Computed values

crystal & space group & system & functional & remark & result & observed \\
\hline
Na4RuH6 & R-3c & - & r2SCAN & - & length of lattice vector a 9.043 Å; c-axis length 11.26 Å & - \\
Cd3ZnSe4 & Pmm2 & Hg substituting for Zn, 1 in 4 & r2SCAN & - & length of lattice vector a 4.266 Å; cell parameter along the b axis 8.556 Å; c-axis length 6.054 Å; average distance from the dopant site to its 4 nearest neighbors 2.678 Å; atomic volume change ΔΩ/Ω$_{0}$ 1.625 % & - \\
double perovskite Ba$_{2}$NiO$_{6}$Os & - & lanthanum substitutional on barium, substituted fraction x = 1/8 & r2SCAN & - & length of lattice vector a 8.014 Å; average distance from the dopant site to its 12 nearest neighbors 2.740 Å; atomic volume change ΔΩ/Ω$_{0}$ -0.812 % & - \\
Se$_{4}$Ti$_{3}$ & P6$_{3}$/m & nitrogen substitutional on selenium (6-fold site), substituted fraction x = 1/16 & r2SCAN & - & length of lattice vector a 9.785 Å; c-axis length 3.526 Å; average distance from the dopant site to its 6 nearest neighbors 2.263 Å; atomic volume change ΔΩ/Ω$_{0}$ -3.647 % & - \\
Heusler Co$_{2}$SnTi & - & molybdenum substitutional on titanium, x_Mo = 12.5% & PBEsol & - & length of lattice vector a 6.009 Å; average distance from the dopant site to its 8 nearest neighbors 2.598 Å; atomic volume change ΔΩ/Ω$_{0}$ 0.258 % & - \\
CoFe$_{2}$Mn$_{2}$ & I4/mmm & - & r2SCAN & - & length of lattice vector a 2.806 Å; c-axis length 14.35 Å & - \\
Nb$_{2}$Ta$_{5}$ & - & (101) film, thickness ≈ 10 Å, indexed as {710} in the underlying cubic cell & PBEsol & - & length of lattice vector a 3.276 Å; cell parameter along the b axis 23.20 Å; mean nearest-neighbour distance 2.746 Å; vertical height h between the lowest and highest atoms 8.849 Å & - \\
KNa$_{2}$NiO$_{2}$ & I4/mmm & manganese substitutional on nickel, substituted fraction x = 1/5 & r2SCAN & doubtful: the cells may be in different spin or electronic states, so their differences needn't come from the stated change & length of lattice vector a 4.656 Å; c-axis length 9.112 Å; average distance from the dopant site to its 2 nearest neighbors 1.817 Å; atomic volume change ΔΩ/Ω$_{0}$ 2.209 % & - \\
PdZn$_{7}$ & Fm$\bar{3}$m & indium substitutional on zinc (next to 12 Zn), substituted fraction x = 1/28 & r2SCAN & - & length of lattice vector a 7.690 Å; average distance from the dopant site to its 12 nearest neighbors 2.800 Å; atomic volume change ΔΩ/Ω$_{0}$ 2.090 % & - \\
CuNbRu$_{2}$Ta$_{2}$ & P4mm & - & r2SCAN & - & length of lattice vector a 3.046 Å; c-axis length 10.07 Å; mass density 12.80 g/cm^3; mean nearest-neighbour distance 2.694 Å; closest atom–atom distance 2.652 Å & - \\
CGe$_{8}$Sn & R3m & - & r2SCAN & - & length of lattice vector a 3.945 Å; c-axis length 48.60 Å; mass density 5.415 g/cm^3; mean nearest-neighbour distance 2.345 Å; closest atom–atom distance 1.990 Å & - \\
orthorhombic CaGeO$_{3}$ perovskite & - & bismuth substitutional on germanium, substituted fraction x = 1/8 & r2SCAN & - & length of lattice vector a 5.403 Å; cell parameter along the b axis 7.573 Å; c-axis length 5.343 Å; average distance from the dopant site to its 6 nearest neighbors 2.140 Å; atomic volume change ΔΩ/Ω$_{0}$ 5.548 % & - \\
Si2CN4 & Pc & Nb substituting for Si, 1 in 8 & r2SCAN & - & length of lattice vector a 7.266 Å; cell parameter along the b axis 5.544 Å; c-axis length 4.941 Å; average distance from the dopant site to its 4 nearest neighbors 1.982 Å; atomic volume change ΔΩ/Ω$_{0}$ 2.862 % & - \\
Cl$_{3}$Np & P6$_{3}$/m & - & PBEsol & - & length of lattice vector a 7.291 Å; c-axis length 4.212 Å; mass density 5.881 g/cm^3; mean nearest-neighbour distance 2.856 Å; closest atom–atom distance 2.856 Å & a = 7.42, c = 4.282 Å (hexagonal), density = 5.58 g/cm³ (given as specific gravity) \\
Ba$_{5}$Hf$_{4}$S$_{13}$ & I4/mmm & - & r2SCAN & - & length of lattice vector a 4.988 Å; c-axis length 45.58 Å & - \\
SSe$_{5}$Zr$_{3}$ & Cm & - & r2SCAN+rVV10 & - & length of lattice vector a 13.93 Å; cell parameter along the b axis 3.771 Å; c-axis length 8.979 Å; mass density 5.116 g/cm^3; mean nearest-neighbour distance 2.645 Å; avg. distance from S to its 3 NNs 2.566 Å & - \\